First-principles data

| Compound | Symmetry | System | Theory | Remark | Result |
|---|---|---|---|---|---|
| Sc4SeSTe4 | Pm | - | PET-OMAD-S+D3(BJ) (machine-learned potential) | without LO-TO splitting | top optical phonon 305 cm-1 |
| Zr6InBi | Pm-3 | - | PET-MAD-S 1.6 (machine-learned potential) | - | longitudinal speed of sound in a polycrystal 4.468 km/s; transverse speed of sound in a polycrystal 2.490 km/s; elastic Debye temperature 290.6 K |
| Sr3Sn2O7 | Cmcm | - | r2SCAN meta-GGA | - | energy of formation -2.6 eV/atom |
| C7H6N4Te | P-1 | - | DFT-LDA | - | computed band gap 1.5 eV |
| Zn2SnSiBi4 | I-4 | - | PET-OMAD-S (machine-learned potential) | - | bulk modulus 43 GPa |
| BaSiO3 | Pm-3m | on the lattice of SrSiO3 | GAM | - | mean electron mass 0.28 m_e |
| BaMgAsH | P4/nmm | - | SevenNet-0 (machine-learned potential) | - | volume 24 Å³/atom |
| MoAu2 | P6/mmm | - | MACE-MPA-0 (machine-learned potential) | - | energy of formation 0.3 eV/atom |